Q: What does r²SCAN give for an O atom (bonded to 1 Ga and 3 Zn; 3.74 Å from the defect) at interstitial H (charge -1; as H on metal; nearest metals Zn at 1.6 Å, Zn at 1.8 Å, Ga at 3.2 Å, Ga at 3.4 Å and Zn at 3.5 Å) in Ga-Zn-O in the amorphous phase (Ga:Zn at. ratio 1:2) (remark: not checked against measurements; a learned potential made the glass; usually not the lowest form at this charge; includes a lasting rearrangement of the glass; without the cell's charged background, about 0.2 eV higher per unit of positive charge; with the core hole its sign may differ)?
A: The O 1s XPS binding energy shift (initial-state approximation) referenced to the mean of all O sites in the defect-free film is 0.09 eV and the ΔEB(O 1s, initial state) with respect to the same site in the defect-free cell is -0.07 eV.

Q: What does r²SCAN give for an O atom (neighbours Ga at 1.86 Å (which has 3 O), In at 2.01 Å (4 O), In at 2.15 Å (5 O); 2.48 Å from the defect) at an O vacancy holding one H (charge +1; as H on metal; the missing O was bonded to 2 In, 1 Ga and 1 Zn; nearest metals Ga at 1.9 Å, In at 2.3 Å, Zn at 2.5 Å, In at 2.7 Å and In at 3.9 Å) in a-InGaZnO (In:Ga:Zn = 4:1:1) (remark: not checked against measurements; a learned potential made the glass; without the cell's charged background, about 0.2 eV higher per unit of positive charge; with the core hole its sign may differ)?
A: The O 1s XPS binding energy shift (initial-state approximation) referenced to the mean of all O sites in the defect-free film is 0.42 eV and the ΔEB(O 1s, initial state) with respect to the same site in the defect-free cell is 0.59 eV.

Q: What does r²SCAN give for an O atom (bonded to 2 In, 1 Ga and 1 Zn; 2.60 Å from the defect) at an O vacancy (charge +2; the missing O was bonded to 3 In and 1 Ga; nearest metals In at 2.2 Å, In at 2.3 Å, Ga at 2.4 Å, In at 2.5 Å and In at 3.3 Å) in a-InGaZnO (In:Ga:Zn = 2:1:1) (remark: not checked against measurements; a learned potential made the glass; without the cell's charged background, about 0.2 eV higher per unit of positive charge; with the core hole its sign may differ)?
A: The O 1s XPS binding energy shift (initial-state approximation) referenced to the mean of all O sites in the defect-free film is 0.47 eV and the ΔEB(O 1s, initial state) with respect to the same site in the defect-free cell is 0.50 eV.

Q: What does r²SCAN give for an O atom (bonded to 2 In, 1 Ga and 1 Zn; 2.74 Å from the defect) at interstitial H (charge -1; as H on metal; nearest metals Ga at 1.8 Å, In at 1.9 Å, Ga at 2.6 Å, In at 2.8 Å and Zn at 3.5 Å) in a-InGaZnO4 (cooling rate 3 K/ps) (remark: not checked against measurements; a learned potential made the glass; usually not the lowest form at this charge; includes a lasting rearrangement of the glass; without the cell's charged background, about 0.2 eV higher per unit of positive charge; with the core hole its sign may differ)?
A: The O 1s XPS binding energy shift (initial-state approximation) referenced to the mean of all O sites in the defect-free film is 0.20 eV and the ΔEB(O 1s, initial state) with respect to the same site in the defect-free cell is 0.05 eV.

Q: What does r²SCAN give for an O atom (bonded to 1 Ga and 3 Zn; 3.01 Å from the defect) at interstitial H (charge -1; as a hydroxyl; nearest metals Zn at 2.2 Å, Ga at 2.5 Å, Zn at 2.5 Å, Zn at 2.7 Å and Ga at 3.0 Å) in amorphous Ga-Zn oxide (Ga:Zn = 1:1) (remark: not checked against measurements; a learned potential made the glass; metals trap two of the electrons; without the cell's charged background, about 0.2 eV higher per unit of positive charge; with the core hole its sign may differ)?
A: The O 1s XPS binding energy shift (initial-state approximation) referenced to the mean of all O sites in the defect-free film is 0.03 eV and the ΔEB(O 1s, initial state) with respect to the same site in the defect-free cell is -0.57 eV.

Task: estimate the r²SCAN result for an O atom (bonded to 1 In and 2 Ga; 2.79 Å from the defect) at an O vacancy holding one H (charge +1; as H on metal; the missing O was bonded to 1 In and 2 Ga; nearest metals Ga at 1.6 Å, Ga at 2.0 Å, In at 2.5 Å, Ga at 3.3 Å and Ga at 3.6 Å) in In-Ga-O in the amorphous phase (In:Ga at. ratio 1:5) (remark: not checked against measurements; a learned potential made the glass; without the cell's charged background, about 0.2 eV higher per unit of positive charge; with the core hole its sign may differ).
Answer: O 1s XPS binding energy shift (initial-state approximation) referenced to the mean of all O sites in the defect-free film -0.14 eV and ΔEB(O 1s, initial state) with respect to the same site in the defect-free cell 0.20 eV

Q: What does r²SCAN give for an O atom (bonded to 3 In and 1 Ga; 3.31 Å from the defect) at interstitial H (charge -1; as a hydroxyl; nearest metals In at 2.8 Å, In at 2.9 Å, Ga at 2.9 Å, In at 3.0 Å and In at 3.1 Å) in In-Ga-O in the amorphous phase (In:Ga at. ratio 2:1) (remark: not checked against measurements; a learned potential made the glass; metals trap two of the electrons, and in HSE06 such forms are almost never as stable as charge +1; includes a lasting rearrangement of the glass; without the cell's charged background, about 0.2 eV higher per unit of positive charge; with the core hole its sign may differ)?
A: The O 1s XPS binding energy shift (initial-state approximation) referenced to the mean of all O sites in the defect-free film is 0.33 eV and the ΔEB(O 1s, initial state) with respect to the same site in the defect-free cell is -0.26 eV.

Task: estimate the r²SCAN result for an O atom (bonded to 2 Ga and 1 Zn; to 3 Ga without the defect; 3.63 Å from the defect) at interstitial H (charge -1; as a hydroxyl; nearest metals Ga at 2.4 Å, Zn at 2.5 Å, Ga at 2.7 Å, Zn at 2.8 Å and Ga at 2.9 Å) in amorphous Ga-Zn oxide (Ga:Zn = 2:1) (remark: not checked against measurements; a learned potential made the glass; metals trap two of the electrons; includes a lasting rearrangement of the glass; without the cell's charged background, about 0.2 eV higher per unit of positive charge; with the core hole its sign may differ).
Answer: O 1s XPS binding energy shift (initial-state approximation) referenced to the mean of all O sites in the defect-free film -0.29 eV and ΔEB(O 1s, initial state) with respect to the same site in the defect-free cell -0.53 eV

Task: estimate the r²SCAN result for an O atom (bonded to 3 Ga; 2.57 Å from the defect) at an O vacancy (charge +2; the missing O was bonded to 3 Ga; nearest metals Ga at 2.3 Å, Ga at 2.3 Å, Ga at 2.5 Å, Ga at 3.1 Å and Ga at 3.1 Å) in Ga2O3 (amorphous) (remark: not checked against measurements; a learned potential made the glass; without the cell's charged background, about 0.2 eV higher per unit of positive charge; with the core hole its sign may differ).
Answer: O 1s XPS binding energy shift (initial-state approximation) referenced to the mean of all O sites in the defect-free film 1.02 eV and ΔEB(O 1s, initial state) with respect to the same site in the defect-free cell 0.88 eV

Task: estimate the r²SCAN result for an O atom (bonded to 2 In and 2 Zn; 3.15 Å from the defect) at interstitial H (charge -1; as H on metal; nearest metals Zn at 1.7 Å, In at 2.0 Å, Zn at 2.5 Å, In at 3.1 Å and In at 3.3 Å) in In-Zn-O in the amorphous phase (In:Zn at. ratio 2:1) (remark: not checked against measurements; a learned potential made the glass; usually not the lowest form at this charge; includes a lasting rearrangement of the glass; without the cell's charged background, about 0.2 eV higher per unit of positive charge; with the core hole its sign may differ).
Answer: O 1s XPS binding energy shift (initial-state approximation) referenced to the mean of all O sites in the defect-free film -0.30 eV and ΔEB(O 1s, initial state) with respect to the same site in the defect-free cell -0.06 eV

Task: estimate the r²SCAN result for an O atom (bonded to 3 In and 1 Zn; 2.83 Å from the defect) at an O vacancy holding one H (charge +1; as H on metal; the missing O was bonded to 3 In and 1 Ga; nearest metals Ga at 1.8 Å, In at 2.2 Å, In at 2.5 Å, In at 2.8 Å and In at 3.6 Å) in amorphous In-Ga-Zn oxide (In:Ga:Zn = 10:1:1) (remark: not checked against measurements; a learned potential made the glass; the structure isn't a minimum in HSE06; without the cell's charged background, about 0.2 eV higher per unit of positive charge; with the core hole its sign may differ).
Answer: O 1s XPS binding energy shift (initial-state approximation) referenced to the mean of all O sites in the defect-free film 0.70 eV and ΔEB(O 1s, initial state) with respect to the same site in the defect-free cell 0.23 eV

Task: estimate the r²SCAN result for an O atom (bonded to 1 In, 1 Ga and 1 Zn; 2.93 Å from the defect) at an O vacancy holding one H (charge +1; as H on metal; the missing O was bonded to 3 In; nearest metals In at 2.1 Å, In at 2.3 Å, In at 2.5 Å, Zn at 3.4 Å and In at 3.5 Å) in a-InGaZnO (In:Ga:Zn = 5:1:6) (remark: not checked against measurements; a learned potential made the glass; without the cell's charged background, about 0.2 eV higher per unit of positive charge; with the core hole its sign may differ).
Answer: O 1s XPS binding energy shift (initial-state approximation) referenced to the mean of all O sites in the defect-free film -0.10 eV and ΔEB(O 1s, initial state) with respect to the same site in the defect-free cell 0.20 eV